| crystal | symmetry | case | method | remark | result |
|---|---|---|---|---|---|
| nickel monoaluminide (NiAl) | Pm-3m | random substitution of aluminum by vanadium, defect concentration 2.8 per 100 sites overall, 6% on the Al sublattice, FM starting configuration, frozen lattice, orientationally averaged, 1/ρ = 1/ρ_↑ + 1/ρ_↓ | LDA + Kubo-Greenwood on PBEsol geometries | spin mixing could raise it | residual resistivity 39.3 μΩ cm; residual resistivity per defect concentration 14 μΩ cm per % of sites |
| Cu | Fm-3m | randomly placed Ga atoms on Cu sites, 2.9 per 100 lattice sites, atoms at rest, averaged over directions | r2SCAN + Kubo-Greenwood on PBEsol geometries | - | residual resistivity 3.0 μΩ cm; residual resistivity per defect concentration 1.0 μΩ cm per % of sites |
| cobalt monosilicide (CoSi) | P213 | site-exchange disorder, S = 0.90 on a scale from 0 (random) to 1 (ordered), ferromagnetic start, static atoms, directional average, majority and minority spin currents in parallel | r2SCAN + Kubo-Greenwood on PBEsol geometries | not checked against measurements; spin mixing could raise it; unreliable and perhaps mostly an artifact, as the method gives even the perfect crystal a sizable resistivity; the host has few or slow carriers, so it may be off severalfold; this functional tends to overestimate metals' moments | residual resistivity 372 μΩ cm |
| W | Im-3m | randomly placed Ag atoms on W sites, 6.0 per 100 lattice sites, atoms at rest, averaged over directions | LDA + Kubo-Greenwood on PBEsol geometries | spin-orbit coupling, which is left out, would probably raise it | residual resistivity 40.5 μΩ cm; residual resistivity per defect concentration 6.8 μΩ cm per % of sites |
| CuAl2 | I4/mcm | randomly placed P atoms on Al sites, 6.2 per 100 lattice sites, or 9% of the Al sites, atoms at rest, averaged over directions | r2SCAN + Kubo-Greenwood on PBEsol geometries | - | residual resistivity 27.8 μΩ cm; residual resistivity per defect concentration 4.5 μΩ cm per % of sites |
| molybdenum (Mo) | Im-3m | random substitution of molybdenum by titanium, mean over directions with stationary atoms, 25.0 defects for every 100 sites of the host lattice | r2SCAN + Kubo-Greenwood on PBEsol geometries | - | residual resistivity 22.2 μΩ cm; residual resistivity per defect concentration 0.89 μΩ cm per % of sites |
| Ta | Im-3m | randomly placed Ar atoms on Ta sites, 3.0 per 100 lattice sites, atoms at rest, averaged over directions | r2SCAN + Kubo-Greenwood on PBEsol geometries | many defects may have changed form on relaxing | residual resistivity 23.6 μΩ cm; residual resistivity per defect concentration 7.9 μΩ cm per % of sites |
| Ru2Al3 | I4/mmm | site-exchange disorder, S = 0.90 on a scale from 0 (random) to 1 (ordered), ferromagnetic start, static atoms, directional average, majority and minority spin currents in parallel | LDA + Kubo-Greenwood on PBEsol geometries | not checked against measurements; spin mixing could raise it; relaxed without spin | residual resistivity 203 μΩ cm |
| titanium nitride (TiN) | Fm-3m | random substitution of nitrogen by sulfur, mean over directions with stationary atoms, defect-to-lattice-site ratio 12.0:100, or 24% of the nitrogen positions | r2SCAN + Kubo-Greenwood on PBEsol geometries | - | residual resistivity 91.5 μΩ cm; residual resistivity per defect concentration 7.6 μΩ cm per % of sites |
| nickel monosilicide (NiSi) | Pnma | random substitution of nickel by tungsten, mean over directions with stationary atoms, defect-to-lattice-site ratio 12.0:100, or 24% of the nickel positions | r2SCAN + Kubo-Greenwood on PBEsol geometries | a cell changed shape, which a film might not allow | residual resistivity 207 μΩ cm; residual resistivity per defect concentration 17 μΩ cm per % of sites |
| dicobalt silicide (Co2Si) | Pnma | random substitution of cobalt by silicon, defect concentration 3.1 per 100 sites overall, 5% on the Co sublattice, FM starting configuration, frozen lattice, orientationally averaged, 1/ρ = 1/ρ_↑ + 1/ρ_↓ | r2SCAN + Kubo-Greenwood on PBEsol geometries | the extrapolation to zero broadening is over 20% unsure; may be somewhat high, as the method gives the perfect crystal a resistivity too; spin mixing could raise it; unreliable and perhaps mostly an artifact, as the method gives even the perfect crystal a sizable resistivity; the host has few or slow carriers, so it may be off severalfold; any ferromagnetism of this host is weak, and may not be real; this functional tends to overestimate metals' moments | residual resistivity 110 μΩ cm; residual resistivity per defect concentration 35 μΩ cm per % of sites |
| amorphous phase of Ru48Si12N40 | - | simulated melt quench, clamped nuclei | PBEsol + Kubo-Greenwood | the same calculation in r2SCAN missed its lab check on glasses; some light atoms bonded to each other; quenched so fast that a real film may be bonded otherwise; not fully relaxed; a learned potential made the glass | residual resistivity 241 μΩ cm |
| rhodium aluminide (RhAl) | Pm-3m | random substitution of rhodium by chlorine, mean over directions with stationary atoms, defect-to-lattice-site ratio 11.8:100, or 24% of the rhodium positions | PBEsol + Kubo-Greenwood | the lattice partly rebuilt itself on relaxing; a cell changed shape, which a film might not allow; not fully relaxed | residual resistivity 269 μΩ cm; residual resistivity per defect concentration 23 μΩ cm per % of sites |
| aluminum (Al) | Fm-3m | random substitution of aluminum by tungsten, mean over directions with stationary atoms, 2.9 defects for every 100 sites of the host lattice | PBEsol + Kubo-Greenwood | - | residual resistivity 20.0 μΩ cm; residual resistivity per defect concentration 6.9 μΩ cm per % of sites |
| titanium disilicide (TiSi2) | Fddd | random substitution of titanium by magnesium, mean over directions with stationary atoms, defect-to-lattice-site ratio 2.9:100, or 9% of the titanium positions | PBEsol + Kubo-Greenwood | - | residual resistivity 74.4 μΩ cm; residual resistivity per defect concentration 26 μΩ cm per % of sites |
| amorphous Ru50Nb50 | - | melt-quenched, atoms at rest | PBEsol + Kubo-Greenwood | the same calculation in r2SCAN missed its lab check on glasses; a learned potential made the glass | residual resistivity 117 μΩ cm |